PBE0-D4//rev-vdW-DF2 run on sublimation Ca2(iPr-guan)4(s) → Ca2(iPr-guan)4(g), molecular crystal, sp. gr. P-1, Z(primitive) = 2, assumed isotypic with the Sr analogue (remark: the same calculation in rev-vdW-DF2 missed its lab check on differences between like compounds) finished: sublimation energy at 0 K without ZPE = 150.4 kJ/mol, Δ_subH at 298 K (approximated by static Δ_subE − 2RT) = 145.5 kJ/mol, dispersion component (D4) of the static energy of sublimation = 189.7 kJ/mol
PW6B95-D3(BJ)//ωB97X-D3(BJ) run on gas-phase formation of MoH2Cl2 and BH2Cl from MoHCl3 and BH3 via ligand exchange (remark: not checked against measurements) finished: ΔH_rxn at 298 K = 43.4 kJ/mol
r²SCAN ΔSCF on HSE06 geometries run on amorphous HfO2 on amorphous In3GaZn2O8, O atom (bonded to 1 O at 1.46 Å and 2 Hf at 2.19 to 2.32 Å; 2.7 Å from the defect's centre; 3.9 Å into the amorphous HfO2 from the interface) at interstitial O (charge 0; 2.8 Å into the amorphous HfO2 from the interface) in a stack (remark: atoms' shifts narrowly missed their lab check; one small model of the interface; includes a wider rearrangement of the stack; atoms move off their sites; a final state kept from drawing electrons into an empty level) finished: ΔE_B(O 1s) relative to the same atom in the defect-free system = 2.07 eV
rev-vdW-DF2 run on SiH2I adsorbed on the Si-terminated Mo3Si(110) surface precovered with 8.9 Si atoms/nm², supercell area of 1.35 nm² finished: d(Si_ads–Mo_surf), shortest = 2.50 angstrom, minimum Si(ads)-Si(surf) bond distance = 2.65 angstrom, d(H_ads–Mo_surf), shortest = 1.84 angstrom, longest Si–H bond in the adsorbed species = 1.71 angstrom, d(Si–I) in the adsorbate = 2.54 angstrom
LAK on r²SCAN geometries run on amorphous Ga-Zn mixed oxide with a molar Ga-to-Zn ratio of 2:1, O atom (bonded to 1 Ga and 2 Zn; 3.21 Å from the defect) at interstitial H (charge -1; as a hydroxyl; nearest metals Zn at 2.3 Å, Ga at 2.4 Å, Ga at 2.5 Å, Ga at 2.7 Å and Ga at 2.8 Å) (remark: such values missed their lab check; a learned potential made the glass; metals trap two of the electrons; includes a lasting rearrangement of the glass) finished: NQCC C_Q for ¹⁷O = 4.26 MHz
r²SCAN+rVV10 run on Pca2₁ Hf0.5Zr0.5O2 with 6.25% Er on cation sites, compensated by vacancies on 1.56% of O sites, (001) film, 0% biaxial strain, Hf15Zr15Er2O63 SQS cell, homogeneous polarization switching with polar and spacer layers interchanged finished: mean anion displacement relative to the cations = 0.535 angstrom, mean effective charge of an anion over its switching displacement = -1.96 e
PBEsol run on monoclinic ZrO2, space group P21/c, doped with europium (6.25% of cation sites) and containing 1.56% compensating oxygen vacancies, stress-free, Zr30Eu2O63 SQS supercell, one configuration finished: tr(ε^S)/3 (static, relative) = 20.4, smallest eigenvalue of the static ε_r tensor at zero strain change = 17.2, intermediate principal component of the static permittivity tensor (clamped) = 21.0, highest principal static relative permittivity at constant strain = 23.0
r2SCAN run on amorphous In-Ga mixed oxide with a molar In-to-Ga ratio of 1:2, H atom (neighbours Ga at 1.56 Å (which has 4 O); nearest O at 2.42 and 2.55 Å) at interstitial H (charge -1; as H on metal; nearest metals Ga at 1.6 Å, In at 2.5 Å, Ga at 2.7 Å, Ga at 2.8 Å and In at 3.5 Å) (remark: such values missed their lab check, which had only other elements; a learned potential made the glass; usually not the lowest form at this charge; includes a lasting rearrangement of the glass) finished: C_Q(²H) = 0.082 MHz, EFG tensor asymmetry = 0.07
harmonic transition-state theory on RPBE//rev-vdW-DF2 run on reaction Ni(CH2CHCH2)(Cp)* → Ni(CH2CHCH)(Cp)* + H* on Al/Ni-terminated NiAl(110) precovered with 10.7 H per nm², supercell area of 0.94 nm² (remark: the barrier may be too high, as the path starts above the reactants' lowest state; may be too fast, as any rise to the separated fragments isn't counted; the reactant is unbound in this method, so this means little) finished: log10 k_fwd (s⁻¹) at 200 °C = -7.5, log10 k_fwd (s⁻¹) at 300 °C = -4.2, log10 k_fwd (s⁻¹) at 400 °C = -1.9
r²SCAN on r²SCAN+rVV10 geometries run on bare Pd(111) slab, Zn atom (in C2H5Zn; bonded to C, and to 3 Pd of the surface) of the adsorbed product of the step ZnEt2 → ZnEt* + Et*, at a coverage of 0.95/nm² (remark: the product may have lower forms) finished: Bader charge on Zn in the ground state = 0.61 e, Zn Bader charge (core-hole state, incl. hole charge) = 0.99 e, Bader electrons gained by the adsorbate upon core-hole creation (overestimates the charge transfer) = 0.70
ωB97M-V/C-PCM//B3LYP-D4 run on the aqueous cleavage of the Si-O bond of Si(GeH3)3-OH (a cluster model of SiGe) by water, 3 further explicit waters, in pure water, associative path (remark: this method missed its lab check; the change with temperature is unreliable) finished: decadic logarithm of the Eyring–Polanyi rate per bond in s⁻¹ at 80 °C in neat water = -1.6, decadic logarithm of the Eyring–Polanyi rate per bond in s⁻¹ at 160 °C in neat water = -0.5
HISS + transition-state theory with r²SCAN prefactors run on interstitial H in amorphous In-W oxide (In:W = 5:1), mean over samples (remark: a learned potential made the glass; the activation energy is too high, to judge by measurements on In-Ga-Zn oxides) finished: base-10 logarithm of the defect diffusivity in cm²/s at 100 °C in the +1 charge state = -20.2, base-10 logarithm of the defect diffusivity in cm²/s at 200 °C in the +1 charge state = -16.2, base-10 logarithm of the defect diffusivity in cm²/s at 300 °C in the +1 charge state = -13.6, base-10 logarithm of the defect diffusivity in cm²/s at 400 °C in the +1 charge state = -11.7
r2SCAN run on NbAl3 (niobium trialuminide) [#139], tI8 D0₂₂, stretched along [100] under uniaxial stress finished: [010] lateral strain at a longitudinal tensile strain of 1% = -0.4 %, [010] lateral strain at a longitudinal tensile strain of 2.5% = -0.9 %, [010] lateral strain at a longitudinal tensile strain of 5% = -1.6 %, [010] lateral strain at a longitudinal tensile strain of 7.5% = -2.4 %, [010] lateral strain at a longitudinal tensile strain of 10% = -3.2 %, [010] lateral strain at a longitudinal tensile strain of 12.5% = -4.0 %
r²SCAN on HSE06 geometries run on GaAs (gallium(III) arsenide), Pd dopant on a Ga site (Pd_Ga), charge -1, spin 1, about C3v symmetry, nucleus: Ga with 4 As at 2.45 to 2.47 Å, 3.95 Å from the atom with the most spin, mean of 6 alike (remark: the ground state is unsure; sensitive to the k-mesh) finished: spin-up minus spin-down electron count in the atom's Voronoi cell = 0.023 electrons
PBEsol run on an α-In2Se3-type monolayer of AlInTe3 (Te-Al-Te-In-Te from the bottom), the polar form is the one with its fourfold metal below, uniform polarization reversal at fixed lattice (remark: not checked against measurements; the gap closes away from the polar form, so it's sensitive to the k-mesh) finished: forward switching barrier from the polar form = 35.66 meV per 5-atom cell, ΔE_sw back from the reversed form = 108.40 meV per 5-atom cell
r²SCAN+rVV10//rev-vdW-DF2 run on the reaction Co(CO)4* → Co(CO)3* + CO* on Co/Si-terminated CoSi(100) precovered with 3.4 CO per nm², 1.17 nm² cell (remark: the same calculation in rev-vdW-DF2 missed its lab check on clean surfaces' barriers; only an estimate, as no saddle converged; the slab's lower magnetic state isn't used) finished: transition-state level on the energy profile, with the gas-phase reactant as zero = -2.75 eV